DFT results

When NV⁻ in (0, 0, +1)%-strained diamond with a back-site Si impurity and ¹³C and ²⁹Si isotope fractions of 0.53% and 10% respectively is calculated with r²SCAN hyperfine tensors, the number of nuclear memories per center is 0.303.

We ran PBE (216 sites) and PyCCE on NV (charge state −1) in zinc-blende SiC with isotope fractions of 2.75% C-13 and 1% Si-29 and found that its number of nuclear memories per center is 0.461, its effective transverse relaxation time T$_{2}$* is 1.32 µs and its spin coherence time T$_{2}$ is 1.41 ms.